Computed values

Formula  Symmetry  Method  Calculated band-gap energy [eV]
TaMoRh8 intermetallic  Cmmm  HSE06  0.00